DFT results

## Mo(CH₂CHCH)_ads → Mo_ads + CH₂CHCH_ads on molybdenum (110)
RPBE//rev-vdW-DF2 results
activation barrier from the adsorbed reactant: 0.31 eV

## elementary step SiClN(CH₃)₂* + * → SiN(CH₃)₂* + Cl* on Mo₅Si₃(110) with Si termination
r2SCAN+rVV10//rev-vdW-DF2 results
remark: the same calculation in rev-vdW-DF2 missed its lab check
activation barrier from the adsorbed reactant: 0.60 eV

## dissociation of cyclic CH(SiI)CHCHCHCH* into (Cp)* + SiI* on Co/Si-terminated CoSi(100)
optB88-vdW//rev-vdW-DF2 results
remark: the same calculation in rev-vdW-DF2 missed its lab check
activation barrier from the adsorbed reactant: 0.80 eV

## reaction Al(iPr-amd)Cl2* → Al(iPr-amd)Cl* + Cl* on Al-terminated θ-CuAl2(001), iPr-amd: N,N'-diisopropylacetamidinate
r2SCAN+rVV10//rev-vdW-DF2 results
remark: the same calculation in rev-vdW-DF2 missed its lab check
activation barrier from the adsorbed reactant: 0.40 eV
energy of the transition state relative to the gas-phase reactant: -1.08 eV

## decomposition of adsorbed Mo(HCl)NCl₃ to adsorbed MoNCl₃ and HCl over the Mo/N-terminated (001) surface of β-Mo₂N
rev-vdW-DF2 results
remark: this method missed its lab check; only an estimate, as no saddle converged
activation barrier from the adsorbed reactant: 0.19 eV

## reaction Ru(tmm)(CO)* → Ru(tmm)* + CO* on Ru(10-11), tmm: trimethylenemethane
optB88-vdW//rev-vdW-DF2 results
remark: the same calculation in rev-vdW-DF2 missed its lab check
activation barrier from the adsorbed reactant: 0.11 eV

## the reaction SiCl3* → SiCl2* + Cl* on Ru/Si-terminated CsCl-type RuSi(110)
r2SCAN+rVV10//rev-vdW-DF2 results
remark: the same calculation in rev-vdW-DF2 missed its lab check; the saddle is mainly another motion than the bond's breaking
activation barrier from the adsorbed reactant: 0.90 eV

## the reaction CH3OH* → CH3O* + H* on W(110)
RPBE//rev-vdW-DF2 results
activation barrier from the adsorbed reactant: 0.47 eV
energy of the transition state relative to the gas-phase reactant: 0.14 eV

## reaction SiH2N(CH3)2* → N(CH3)2* + SiH2* on Si/Ti-terminated C54-TiSi2(131) (axes a < b < c)
RPBE//rev-vdW-DF2 results
activation barrier from the adsorbed reactant: 0.25 eV

## dissociation of adsorbed EtCpH into adsorbed EtCp and H on Ir(111), EtCpH: 1-ethylcyclopentadiene
optB88-vdW//rev-vdW-DF2 results
remark: the same calculation in rev-vdW-DF2 missed its lab check
activation barrier from the adsorbed reactant: 0.76 eV
energy of the transition state relative to the gas-phase reactant: -1.70 eV

## the reaction CH3* → CH2* + H* on Al/Ni-terminated NiAl(110) precovered with 8.5 CH3 per nm², 0.94 nm² cell
optB88-vdW//rev-vdW-DF2 results
remark: the same calculation in rev-vdW-DF2 missed its lab check on clean surfaces' barriers; the layer rearranges into a higher form than its reference, and a lower one may exist
activation barrier from the adsorbed reactant: 0.93 eV
reverse activation barrier from the separately adsorbed products: 0.62 eV
energy of the transition state less that on the clean surface, both relative to the gas: 0.78 eV

## the reaction CH3C(O)CHCHCHCH* → CH2C(O)CHCHCHCH* + H* on Rh(111)
rev-vdW-DF2 results
remark: this method missed its lab check
activation barrier from the adsorbed reactant: 0.49 eV

## elementary step SiH₂F* + * → SiH₂* + F* on NiSi₂(111) with Si termination
r2SCAN+rVV10//rev-vdW-DF2 results
remark: the same calculation in rev-vdW-DF2 missed its lab check
activation barrier from the adsorbed reactant: 0.87 eV

## SiCl₄* decomposition to SiCl₃* + Cl* over Ni/Si-terminated NiSi(111) with 2.6 atoms/nm² of predeposited silicon, surface cell area 1.16 nm²
optB88-vdW//rev-vdW-DF2 results
remark: the same calculation in rev-vdW-DF2 missed its lab check on clean surfaces' barriers
activation barrier from the adsorbed reactant: 0.65 eV
energy of the transition state relative to the gas-phase reactant: 0.11 eV

## the reaction Ta(N(CH3)2)2(NH)* → Ta(N(CH3)2)(NH)* + N(CH3)2* on N-terminated ε-TaN(10-11)
RPBE//rev-vdW-DF2 results
activation barrier from the adsorbed reactant: 1.11 eV

## Si₂H₆(ads) → 2 SiH₃(ads) on IrSi(011) (Si termination, cell axes b < a < c)
optB88-vdW//rev-vdW-DF2 results
remark: the same calculation in rev-vdW-DF2 missed its lab check; it probably has a faster way to split; only an estimate, as no saddle converged; further bonds break past the saddle
activation barrier from the adsorbed reactant: 0.76 eV
energy of the transition state relative to the gas-phase reactant: 0.29 eV

## Al(C₂H₅)F₂* dissociation to Al(C₂H₅)F* + F* on the IrAl(110) surface exposing both Al and Ir
RPBE//rev-vdW-DF2 results
activation barrier from the adsorbed reactant: 0.66 eV
energy of the transition state relative to the gas-phase reactant: -0.61 eV

## elementary step Al(C₂H₅)F* + * → Al(C₂H₅)* + F* on Al₃Ta(110) with Al termination
optB88-vdW//rev-vdW-DF2 results
remark: the same calculation in rev-vdW-DF2 missed its lab check; the top lies below the separated reactants or products
activation barrier from the adsorbed reactant: 0.58 eV

## SiCl₂CH₃* → CH₃* + SiCl₂* on Ni-terminated δ-Ni₂Si(100) (b < a < c)
rev-vdW-DF2 results
remark: this method missed its lab check
activation barrier from the adsorbed reactant: 0.83 eV

## reaction SiHI(a) → SiH(a) + I(a) on PtSi(011), Si termination, b < a < c axis convention
optB88-vdW//rev-vdW-DF2 results
remark: the same calculation in rev-vdW-DF2 missed its lab check
activation barrier from the adsorbed reactant: 0.24 eV

## surface reaction C₂H₄_ads → CH₂CH_ads + H_ads on single-crystal Cu(111)
r2SCAN+rVV10//rev-vdW-DF2 results
remark: the same calculation in rev-vdW-DF2 missed its lab check
activation barrier from the adsorbed reactant: 1.32 eV
energy of the transition state relative to the gas-phase reactant: 0.66 eV

## SiICH₃(ads) → SiCH₃(ads) + I(ads) on Si-terminated tetragonal MoSi₂(112)
optB88-vdW//rev-vdW-DF2 results
remark: the same calculation in rev-vdW-DF2 missed its lab check; the saddle is mainly another motion than the bond's breaking
activation barrier from the adsorbed reactant: 0.14 eV

## reaction SiCl₂(a) → SiCl(a) + Cl(a) on RhSi(011) in the MnP structure with Si termination (axes b < a < c)
optB88-vdW//rev-vdW-DF2 results
remark: the same calculation in rev-vdW-DF2 missed its lab check
activation barrier from the adsorbed reactant: 0.30 eV
energy of the transition state relative to the gas-phase reactant: -2.36 eV

## surface reaction CH₃CH₂C_ads → CH₃CHC_ads + H_ads on single-crystal Co(0001)
optB88-vdW//rev-vdW-DF2 results
remark: the same calculation in rev-vdW-DF2 missed its lab check
activation barrier from the adsorbed reactant: 0.67 eV